DFT results

We ran HSE06 on r2SCAN+rVV10 geometries on the 180° domain wall parallel to (11-20) in Al0.833Gd0.167N (wurtzite, P6_3mc) ((11-20) armchair IDB, one 240-site random-alloy cell) (remark: not checked against measurements; the path didn't fully converge) and found that its mean barrier for uniform one-step translation of the domain wall without kinks or nuclei is 242 mJ/m².

When the 180° domain wall parallel to (11-20) in Al0.833Lu0.167N (wurtzite, P6_3mc) ((11-20) armchair IDB, one 240-site random-alloy cell) is calculated with LDA on r2SCAN+rVV10 geometries (remark: not checked against measurements; the path didn't fully converge), the mean barrier for uniform one-step translation of the domain wall without kinks or nuclei is 240 mJ/m².